First-principles data

Calculations on WO2(TeO3) (space group Cc) with DFT-r2SCAN yield a spontaneous polarisation of 64.6 μC/cm², a switching barrier upper bound of 17.1 meV/atom, a polar well depth upper bound of 17.1 meV/atom, an ideal switching field upper bound of 4.7 MV/cm and a non-polar reference's energy above the crystal of 17.1 meV/atom. Calculations on beta-SrAl2O4 (space group P6_3) with DFT-r2SCAN yield a spontaneous polarisation of 4.3 μC/cm², a switching barrier upper bound of 3.0 meV/atom, a polar well depth upper bound of 3.0 meV/atom, an ideal switching field upper bound of 12.4 MV/cm and a non-polar reference's energy above the crystal of 3.0 meV/atom. Calculations on CaBi2SnO6 (space group R3) with DFT-r2SCAN yield a spontaneous polarisation of 102 μC/cm², a switching barrier upper bound of 157 meV/atom, a polar well depth upper bound of 2.7 meV/atom, an ideal switching field upper bound of 61.6 MV/cm and a non-polar reference's energy above the crystal of 2.7 meV/atom. With DFT-r2SCAN, we obtain for AgGaOS (space group P2_1/c) a spontaneous polarisation of 0.0 μC/cm². With DFT-r2SCAN, we obtain for Sr2SmCu2GaO7 (space group Ima2) (remark: 4f levels left out) a spontaneous polarisation of 23.1 μC/cm², a switching barrier upper bound of 43.9 meV/atom, a polar well depth upper bound of 43.9 meV/atom, an ideal switching field upper bound of 36.3 MV/cm and a non-polar reference's energy above the crystal of 43.9 meV/atom. Calculations on BaCuF4 (space group Cmc2_1) with DFT-r2SCAN yield a spontaneous polarisation of 3.1 μC/cm², a switching barrier upper bound of 2.6 meV/atom, a polar well depth upper bound of 2.6 meV/atom, an ideal switching field upper bound of 15.1 MV/cm and a non-polar reference's energy above the crystal of 2.6 meV/atom. Calculations on Pb3ZrTi2O9 (space group Cm) with DFT-r2SCAN yield a spontaneous polarisation of 92.9 μC/cm², a switching barrier upper bound of 22.5 meV/atom, a polar well depth upper bound of 22.5 meV/atom, an ideal switching field upper bound of 4.7 MV/cm and a non-polar reference's energy above the crystal of 22.5 meV/atom. With DFT-r2SCAN, we obtain for Ba2InGaO5 (space group Imma) a spontaneous polarisation of 0.0 μC/cm². With DFT-r2SCAN, we obtain for LaSiBO5 (space group P31) a spontaneous polarisation of 3.4 μC/cm², a switching barrier upper bound of 0.7 meV/atom, a polar well depth upper bound of 0.7 meV/atom, an ideal switching field upper bound of 8.1 MV/cm and a non-polar reference's energy above the crystal of 0.7 meV/atom. With DFT-r2SCAN, we obtain for YCuSnS3 (space group Ama2) a spontaneous polarisation of 35.7 μC/cm², a switching barrier upper bound of 22.5 meV/atom, a polar well depth upper bound of 22.5 meV/atom, an ideal switching field upper bound of 7.4 MV/cm and a non-polar reference's energy above the crystal of 22.5 meV/atom. Calculations on Na4CoO3 (space group Cc) with r2SCAN+U yield a spontaneous polarisation of 29.9 μC/cm² and a switching barrier upper bound of 18.6 meV/atom. Calculations on Ag(O2)F (space group C2221) with DFT-r2SCAN yield a spontaneous polarisation of 0.0 μC/cm². With r2SCAN+rVV10, we obtain for SrCaZnSbAs (space group Cmc21) a spontaneous polarisation of 22.7 μC/cm², a switching barrier upper bound of 36.1 meV/atom, a polar well depth upper bound of 36.1 meV/atom, an ideal switching field upper bound of 14.8 MV/cm and a non-polar reference's energy above the crystal of 36.1 meV/atom. With DFT-r2SCAN, we obtain for Ca2ZnAs2 (space group Cmc21) a spontaneous polarisation of 12.9 μC/cm², a switching barrier upper bound of 63.3 meV/atom, a polar well depth upper bound of 63.3 meV/atom, an ideal switching field upper bound of 51.1 MV/cm and a non-polar reference's energy above the crystal of 63.3 meV/atom. With DFT-r2SCAN, we obtain for Zn2GaO2N (space group Cmc2_1) a spontaneous polarisation of 102 μC/cm², a switching barrier upper bound of 138 meV/atom, a polar well depth upper bound of 138 meV/atom, an ideal switching field upper bound of 34.6 MV/cm and a non-polar reference's energy above the crystal of 138 meV/atom. With r2SCAN+rVV10, we obtain for GeO (space group Pmn2_1) a spontaneous polarisation of 75.0 μC/cm², a switching barrier upper bound of 73.8 meV/atom, a polar well depth upper bound of 73.8 meV/atom and a non-polar reference's energy above the crystal of 73.8 meV/atom.